Calculated properties

Task: estimate the r2SCAN result for monoclinic AuMnS2 (P2/c) (remark: doubtful: it relaxed to a cell whose proportions differ from the given one's by over 8%).
Answer: lowest optical-branch frequency at the BZ center (negative for an imaginary mode) 30.89 cm⁻¹

Task: estimate the PBEsol result for monoclinic Ba2AgIn2O6 (C2/m).
Answer: reflectance (589 nm) 15.91 %, refractive index n (λ = 589 nm) 2.315, Im(ñ) at 589 nm 0.151, refractive index n (λ = 193 nm) 1.906 and Im(ñ) at 193 nm 0.796

Q: What does r2SCAN give for monoclinic GePb5C2 (Pm) (remark: doubtful: it includes the strain energy of another functional's geometry)?
A: The E_form is 0.5 eV atom⁻¹.

Q: What does PBEsol give for Ti4BC (Imma) (at 8 GPa)?
A: The V/N is 13 Å³/atom.

Task: estimate the PBEsol result for tetragonal NpAsS (P4/nmm) (ε_biax = +0.5% in the (001) plane).
Answer: electronic DOS in a window of about ±0.2 eV centered on the Fermi energy 1.788 states/eV per atom, DOS spin polarization near EF 84.91 %, max. atomic spin moment ms 3.544 μB, total energy per atom referenced to zero strain 0.834 meV/atom and mean biaxial stress (tension positive) 1.381 GPa

Q: What does LDA give for rhombohedral Ca2AuO2Cl (R-3m) (ε_biax = +2% in the (0001) plane)?
A: The theoretical Eg^dir is 2.654 eV.

Task: estimate the PBEsol result for L12 Ni3Ge (under 9 GPa).
Answer: V/N 11 Å³/atom

Q: What does MACE-MPA-0 (machine-learned potential) give for Sc3ZnO (Cmcm) (remark: without LO-TO splitting)?
A: The top zone-centre optical mode is 331 cm⁻¹.